Calculated properties

- gaseous Zr(C9H15N2Si)4 (C9H15N2Si has SMILES Cc1cc[n-]c(=N[Si](C)(C)C)c1), from the P-1 polymorph, 4 formula units per primitive cell: rev-vdW-DF2 total dipole moment μ_tot 0.13 D, mean Zr–N bond distance 2.303 Å
- ordered Ga0.875Al0.125As in F-43m, cubic, magnesium interstitial defect (Mg_i), ordered alloy, chemical potentials referenced to the elemental phases: r2SCAN with HSE06 band edges (remark: a lower state may be missing; not checked against measurements) formation energy with the Fermi level at midgap 1.25 eV, stable charge state q at midgap E_F 2 e
- MoSi2 in P6_222, hexagonal, C40 phase, under uniaxial tensile stress along [10-10]: r2SCAN (remark: treated as a metal, though r2SCAN gives it a small gap) lateral strain in the [-12-10] direction at 1% elongation -0.1 %, lateral strain in the [-12-10] direction at 2.5% elongation -0.2 %, lateral strain in the [-12-10] direction at 5% elongation -0.5 %, lateral strain in the [-12-10] direction at 7.5% elongation -0.8 %, lateral strain in the [-12-10] direction at 10% elongation -1.1 %, lateral strain in the [-12-10] direction at 12.5% elongation -1.5 %
- gaseous Nb(vinyl)Cl4, name: tetrachloro(vinyl)niobium: CCSD(T)//ωB97X-D3(BJ) (remark: not checked against measurements) first vertical ionization energy 10.35 eV, adiabatic IP (cation undergoes rearrangement) 8.56 eV, vertical EA 2.44 eV, adiabatic electron affinity 2.86 eV, anion vertical electron detachment energy (VEDE) 3.07 eV
- CHCHCCHCH adsorbed on Al-terminated NiAl(100): r2SCAN+rVV10//rev-vdW-DF2 (remark: the same calculation in rev-vdW-DF2 missed its lab check) formation energy relative to CH4(g) and H2(g) 4.24 eV
- monoclinic HfO2, niobium–carbon complex (NbHf–CO), charge 0, spin 1/2, on the O site with 4 Hf at a mean 2.20 Å, about C1 symmetry, nucleus: O with 1 Nb at 2.03 Å and 2 Hf at 2.08 to 2.13 Å, 2.73 Å from the atom with the most spin: HSE06 (remark: this charge is never the stable one) local p-channel spin population (PAW-sphere projection) 0.013 electrons
- AlH(CH3)2_ad → AlH(CH3)_ad + CH3_ad on Cl-precovered Al3Ti(110) (Al-term., 10.0 Cl_ad/nm²), periodic surface cell of 1.4 square nanometres: optB88-vdW//rev-vdW-DF2 (remark: the same calculation in rev-vdW-DF2 missed its lab check on clean surfaces' barriers; the surface itself rearranges; the layer rearranges into a lower form than its reference; an adsorbed state may be short-lived; the layer has a lower arrangement that the search missed; may include a further rebuilding of the surface; only an estimate, as no saddle converged) E_a,rev (from separately adsorbed products) 0.07 eV
- MoP in P-6m2, hexagonal, Cl at a vacancy trap on the Mo sublattice, Cl with 2 Mo and 6 P neighbors, incl. Mo vacancy formation, μ_Cl from HCl with H2 as product, μ_Mo from pure Mo: PBEsol on rescaled r2SCAN geometries (remark: not checked against measurements) E_sol (no ZPE) 5.88 eV, energy of dissolution (r2SCAN ZPVE included) 5.89 eV
- tetragonal SrTiO3 in I4/mcm, tetragonal, sodium–sodium complex (NaSr–NaSr), defect charge -1, electron spin 1/2, point symmetry ~C1: r2SCAN on HSE06 geometries (remark: this charge is never the stable one; some of the distortion may be the host's own) total sodium spin population 0.00 electrons, total oxygen spin population 1.10 electrons, total strontium spin population -0.01 electrons, total titanium spin population -0.09 electrons
- gaseous In(acac)3, name: tris(acetylacetonato)indium: binary-encounter-Bethe (BEB) theory on G0W0 levels//ωB97X-D3(BJ) (remark: not checked against measurements) electron-impact total ionization cross section (TICS) at 10 eV 0.899 Å², electron-impact total ionization cross section (TICS) at 12 eV 2.68 Å², electron-impact total ionization cross section (TICS) at 15 eV 7.10 Å², electron-impact total ionization cross section (TICS) at 20 eV 18.0 Å², electron-impact total ionization cross section (TICS) at 30 eV 34.3 Å², electron-impact total ionization cross section (TICS) at 50 eV 48.8 Å²
- amorphous In-Zn oxide (In:Zn = 2:1), In atom (with a share of the trapped electrons; neighbours O at 2.10, 2.15 and 2.17 Å; nearest metal In at 2.78 Å; 1.88 Å from the defect) at an O vacancy holding one H (charge -1; as H on metal; the missing O was bonded to 3 In; nearest metals In at 1.7 Å, In at 1.9 Å, In at 2.2 Å, In at 3.3 Å and In at 3.7 Å): r2SCAN (remark: such values missed their lab check, which had only other elements; a learned potential made the glass; it may ionize in a larger cell; metals trap two of the electrons, and in HSE06 such forms are almost never as stable as charge +1) quadrupole coupling constant C_Q of ¹¹⁵In -294 MHz, η (EFG) 0.41
- gas-phase dissociation Zr(GeH3)(NMe2)3⁺ → Zr(GeH3)(NMe2)2 + NMe2⁺ (rearranged): ωB97M-V//ωB97X-D3(BJ) (remark: not checked against measurements) energy change on dissociation at 0 K 2.42 eV
- gaseous AlEt2, name: diethylaluminium: G0W0@ωB97X-D3(BJ)//ωB97X-D3(BJ) (remark: not checked against measurements) negative of the energy of occupied level 13 relative to vacuum, counted from the highest, degenerate levels grouped 20.2 eV, negative of the energy of occupied level 14 relative to vacuum, counted from the highest, degenerate levels grouped 23.7 eV
- the reactant complex of the gas-phase ligand exchange MoHCl4 + BH3 → MoH2Cl3 + BH2Cl, doublet: r2SCAN-D4//ωB97X-D3(BJ) (ωB97X-V for some structures) (remark: not checked against measurements) H(298 K) − ΣH(free reactants, 298 K) -94.3 kJ mol⁻¹
- gas-phase protolysis MnCp2 + CH3C(O)OH → Mn(CH3C(O)O)Cp + CpH: PBE0-D3(BJ)//ωB97X-D3(BJ) (remark: the same calculation in ωB97M-V missed its lab check on transition metals' reaction enthalpies; a ground state's spin is unsure) reaction enthalpy ΔH_r (298 K) -30.0 kJ mol⁻¹
- alpha-Al2O3 in R-3c, rhombohedral, vacancy–hafnium complex (VAl–HfAl), charge -1, spin 1/2, about C1 symmetry, nucleus: Al with 6 O at 1.85 to 1.94 Å, 1.89 Å from the atom with the most spin: HSE06 (remark: the isotropic part lacks core polarization) isotropic hyperfine parameter a for ²⁷Al -19.4 MHz, ²⁷Al anisotropic hyperfine constant b (A∥ = a + 2b) 1.11 MHz